formula	space group	method	atomic volume [Å³ per atom]
In2PbI6	R3	DFT (PBEsol)	40